Computed values

## a-HfO2 (6.7 OH/nm²), surface Hf atom (bonded to 6 O, and to I of the adsorbate; 3.3 Å below the adsorbate-free surface's top heavy atom) beside intact adsorbed EtI, coverage 0.84 per nm²
r2SCAN ΔSCF on r2SCAN+rVV10 geometries results
remark: its lab check passed, but had no case like this; one small patch, and a learned potential made the glass; less sure for a transition metal in a compound
binding energy offset of the hafnium 4f7/2 photoemission peak from the substrate's own peak: 0.23 eV
initial-state contribution to the Hf 4f7/2 core-level shift relative to the substrate peak: 0.18 eV
screening component of the substrate-referenced hafnium 4f7/2 binding-energy shift: 0.05 eV

## the gas-phase reaction Ti(C5Me5)(NMe2)3 → Ti(C5Me5)H(NMe2)2 + MeN=CH2
PBE0-D3(BJ) results
remark: not checked against measurements
enthalpy of reaction at 298 K: 166.3 kJ/mol
ΔrS(298 K, 1 bar): 186 J/(mol K)

## Zr/Mo(110) surface alloy with 0.25 ML Zr in the top layer
RPBE results
remark: the added element's arrangement is assumed
vacuum work function: 4.12 eV

## SiH3I(ads) on HfSi(210) (Si-term., b < c < a)
optB88-vdW//rev-vdW-DF2 results
remark: the same calculation in rev-vdW-DF2 missed its lab check on binding energies; some starts fell apart, so it may be short-lived
adsorption Gibbs free energy ΔG_ads(T, p) at T = 200 °C and p = 10 Pa, harmonic approximation: -0.63 eV
adsorption Gibbs free energy ΔG_ads(T, p) at T = 300 °C and p = 10 Pa, harmonic approximation: -0.37 eV
adsorption Gibbs free energy ΔG_ads(T, p) at T = 400 °C and p = 10 Pa, harmonic approximation: -0.11 eV

## (0001)-oriented α-Al2O3 with its surface hydroxylated to 15.3 bridging OH per nm², surface O atom (bonded to 2 Al, and to Si of the adsorbate; accepting an H bond from O; 0.1 Å above the adsorbate-free surface's top heavy atom) beside the adsorbed product of the step O-H* + Si2H6 → O-SiH3* + SiH4, coverage 0.73 per nm²
HSE06 ΔSCF on r2SCAN+rVV10 geometries results
remark: its lab check passed, but had no case like this; the product may have lower forms
O 1s XPS binding energy referred to the vacuum level of the surface before adsorption and calibrated to a single measured peak: 535.26 eV
binding energy offset of the oxygen 1s photoemission peak from the substrate's own peak: 1.11 eV

## Rh in Fm-3m, randomly placed interstitial H atoms, 2.9 per 100 lattice sites
LDA on PBEsol geometries results
density of states at the Fermi level: 1.2 states/(eV atom)

## gaseous Nb(SH)5, name: pentakis(sulfanyl)niobium
ωB97M-V//ωB97X-D3(BJ) results
remark: not checked against measurements
VIE: 9.09 eV
adiabatic IE with rearrangement upon ionization: 8.16 eV
vertical electron affinity (VEA): 2.37 eV
adiabatic electron affinity E_ea: 3.17 eV
vertical detachment energy (VDE) of the anion: 3.51 eV

## Si–O bond cleavage in Si(OSiH3)2Cl-OSiH3 (a cluster model of SiO2) by HF in aqueous solution, 3 further explicit waters, etchant at 1 mol/L, associative path
ωB97M-V/SMD//B3LYP-D4 results
remark: this method missed its lab check
ΔE_el(separated reactants → reactant complex): -27.2 kJ/mol
electronic energy of TS1 (Si–F bond formation and 2 H transfers) relative to the separated reactants: -17.4 kJ/mol
electronic energy of INT1 (adduct) relative to the isolated reactants: -41.1 kJ/mol
electronic energy of the second saddle point (H transfer) relative to the separated-reactant asymptote: -22.5 kJ/mol
electronic energy of the third saddle point (Si-O breaking) relative to the separated-reactant limit: -17.8 kJ/mol
electronic energy of the post-reaction complex with respect to the separated reactants: -28.3 kJ/mol

## P at the coincidence interface of Cu(111) with β-Si3N4(0001), substituting on the most compressed Cu site, one solute atom per 0.50 nm², matched at 9:1 surface cells, rotated by 0°, Si3N4 strained by -0.3% and -0.3%
r2SCAN results
remark: not checked against measurements; an idealized interface, with no sites tried inside the Si3N4
energy of the segregated solute minus that of the solute on a substitutional site in bulk Cu: -0.10 eV

## amorphous Si3N4 with 4.3 NH2 and 4.3 NH per nm², reaction N-H* + SiH2I2 → N-SiH2I* + HI, 1.16 nm² cell
r2SCAN+rVV10 results
remark: its edge-sharing tetrahedra may be unusually reactive; one patch of a glass that a learned potential made; the slab has a lower form
Si–N bond length of the newly formed bond in the product: 1.70 Å

## AlBr3(ads) → AlBr2(ads) + Br(ads) on the W(110) surface
harmonic transition-state theory on RPBE//rev-vdW-DF2 results
log₁₀ of the surface reaction probability per collision from the gas phase at 300 °C: 0.0

## gaseous Mo(acac)2, name: bis(acetylacetonato)molybdenum
r2SCAN-D4//ωB97X-D3(BJ) results
remark: not checked against measurements; a ground state's spin is unsure
adiabatic EA with rearrangement of the anion: 0.71 eV
anion vertical detachment energy (after anion rearrangement): 1.48 eV

## the gas-phase dissociative ionization e⁻ + MoCl4(OiPr) → MoCl3(OiPr)⁺ + Cl + 2 e⁻
r2SCAN-D4//ωB97X-D3(BJ) results
remark: not checked against measurements
reaction threshold energy from thermochemistry at 0 K: 10.26 eV

## gas-phase dissociation Htriaz → triaz + H, parent molecule: 1,3-diisopropyltriazene, triaz: the neutral radical of the 1,3-diisopropyltriazenido ligand
B2GP-PLYP-D3(BJ)//ωB97X-D3(BJ) results
remark: not checked against measurements
bond dissociation energy (BDE) at 0 K: 3.95 eV

## gas-phase reaction GaMe2(NCO) → GaMe2 + NCO
a collision-limit estimate on r2SCAN-D4//PBE0-D3(BJ) results
remark: not checked against measurements
log10 of an upper bound on the high-pressure rate constant in s⁻¹ at 200 °C: -30.5
log10 of an upper bound on the high-pressure rate constant in s⁻¹ at 300 °C: -21.9
log10 of an upper bound on the high-pressure rate constant in s⁻¹ at 400 °C: -15.9

## amorphous C96H54 (a-C:H, [H] = 36 at.%), one Kr atom, at one cell's bottleneck, centred 1.64 Å from the nearest atom of the undisturbed glass, closest contact Kr to H 2.14 Å
PBE0-D3(BJ) on r2SCAN+rVV10 geometries results
remark: not checked against measurements; the glass is a bond-switching model
activation energy of permeability (peak of the lowest-barrier path across the glass, gas-phase reference): 2.32 eV
bottleneck energy of the easiest diffusion path through the glass, relative to the most stable site: 2.69 eV

## AlN(10-10), with one F on each top Al and one H on each top N, after adsorbing 1.1 HF per nm², 0.93 nm² cell
HSE06//r2SCAN+rVV10 results
vacuum-referenced VBM of the slab's upper half: -9.20 eV
conduction band minimum of the slab's upper half relative to vacuum: -3.16 eV

## iridium (Ir) in Fm-3m, under a constant hydrostatic tension of 2 GPa, in shear on (111) along [11-2], other stresses relaxed, stress and strain counted from the hydrostatic state
r2SCAN results
remark: past the first instability in r2SCAN
bond length d of the most stretched Ir–Ir pair at a shear strain of 12.2%: 2.902 Å
bond length d of the most stretched Ir–Ir pair at a shear strain of 14%: 2.933 Å
bond length d of the most stretched Ir–Ir pair at a shear strain of 15%: 2.951 Å
bond length d of the most stretched Ir–Ir pair at a shear strain of 17.5%: 2.999 Å

## one Cu adatom on free-standing graphene with an alternating N,O rim-substituted divacancy (4 substituted sites), at the transition state for passing through
r2SCAN+rVV10 results
distance from the sheet's mid-plane: 0.00 Å
Bader partial charge of copper: 0.79 e
Hirshfeld magnetic moment of Cu: 0.00 μB
M_tot: 0 μB
nearest-neighbor Cu–N distance: 1.88 Å
nearest-neighbor Cu–O distance: 2.05 Å

## orthorhombic (Pca2_1) Hf0.5Zr0.5O2(111) ferroelectric capacitor with Ru(0001) electrodes at zero bias, 6 cation planes thick, ordered alloy, hcp Ru strained to fit the film, abrupt single-domain model, polarization counted from cubic fluorite, polarized from bottom to top, with one O vacancy just under cation plane 2 from the bottom (by its place in the cubic fluorite), on a site that is threefold in the bulk, one per 45 Å², neutral cell, planes counted from the interface that the polarization points away from
r2SCAN+rVV10 results
remark: not checked against measurements; the defect is spread over several sites
Fermi-level density of states of cation layer 1: 0.16 per eV per cation
Fermi-level density of states of cation layer 2: 0.0070 per eV per cation
Fermi-level density of states of cation layer 3: 0.00025 per eV per cation
Fermi-level density of states of cation layer 4: 0.00038 per eV per cation
Fermi-level density of states of cation layer 5: 0.0071 per eV per cation
Fermi-level density of states of cation layer 6: 0.14 per eV per cation

## substitutional Si on Al sites at the Al3Sc(111)/TiN(111) interface (N-terminated TiN), one solute atom per 0.87 nm², matched at 1:4 surface cells, rotated by 0°, TiN strained by -3.4% and -3.4%
PBEsol results
remark: the same calculation in r2SCAN missed its lab check; an idealized interface, with no sites tried inside the TiN; the conductor would break within itself first
ΔW_sep per solute atom (Rice-Wang), solute on the Al3Sc fracture surface, negative for embrittlement: -0.34 eV

## InGaZnO4 quenched into the amorphous state at 270 K ps⁻¹, In atom (neighbours O at 2.02, 2.09, 2.13, 2.24, 2.30 and 2.46 Å; nearest metal Ga at 2.98 Å; 3.12 Å from the defect) at interstitial H (charge 0; as H on metal; nearest metals Zn at 1.8 Å, Ga at 2.0 Å, Zn at 2.7 Å, In at 3.1 Å and Ga at 3.1 Å)
r2SCAN results
remark: a learned potential made the glass; the structure isn't a minimum in HSE06; this form is never the stable one in HSE06
s-like net spin within the atom's PAW radius: -0.001 electrons
p contribution to the atom's net spin in its projector augmented-wave (PAW) sphere: -0.001 electrons
d component of the site-projected spin magnetisation (PAW sphere): 0.000 electrons

## a-InGaZnO (In:Ga:Zn = 3:1:1), O atom (bonded to 4 In; 3.16 Å from the defect) at an O vacancy (charge 0; the missing O was bonded to 3 In and 1 Ga; nearest metals Ga at 1.6 Å, In at 1.8 Å, In at 2.4 Å, In at 2.7 Å and In at 3.4 Å)
LAK on r2SCAN geometries results
remark: such values missed their lab check; a learned potential made the glass
C_Q(¹⁷O): 1.51 MHz

## elemental silicon-I, Re_i defect, charge -1, spin 1, about Td symmetry, nucleus: Si with 4 Si at 2.35 to 2.36 Å, 4.49 Å from the atom with the most spin, mean of 12 alike
r2SCAN on HSE06 geometries results
remark: sensitive to the k-mesh; the isotropic part lacks core polarization
isotropic hyperfine interaction with the ²⁹Si nucleus: -12.1 MHz
anisotropic ²⁹Si hyperfine constant b (A∥ = a + 2b): -0.23 MHz